Calculated properties

(010)-oriented Pt3Ni4 surface [Immm], film thickness 8.9 Å / BEEF-vdW (remark: doubtful: it includes the strain energy of another functional's geometry) / surface formation energy: 2.04 J/m^2
Sc2Zn2Al [P4/mbm], (100) surface, 10.1 Å film / AM05 (remark: doubtful: it includes the strain energy of another functional's geometry) / surface formation energy: 1.74 J/m^2
(010)-oriented Hf2NbVN4 surface [Cm], film thickness 7.8 Å / optPBE-vdW (remark: doubtful: it includes the strain energy of another functional's geometry) / surface formation energy: 2.67 J/m^2
(100)-oriented Ag4ZnIn2 surface [C2/m], film thickness 11.9 Å / hybrid DFT (HSE06) (remark: doubtful: it includes the strain energy of another functional's geometry) / surface formation energy: 0.70 J/m^2
(010)-oriented TiVO4 surface [P21/m], film thickness 9.2 Å / HISS (remark: doubtful: it includes the strain energy of another functional's geometry) / surface formation energy: 0.69 J/m^2
Pd7Al3 [C2/m], (110) surface, 15.4 Å film / DFT (PBEsol) / surface formation energy: 1.92 J/m^2
CoPt3 [R-3m], (11-20) surface, 5.4 Å film / HSE12s (remark: doubtful: it includes the strain energy of another functional's geometry) / surface formation energy: 2.16 J/m^2
(0001)-oriented D024 ZrPt3 surface [P63/mmc], film thickness 6.9 Å / EAM (force field) / surface formation energy: 1.76 J/m^2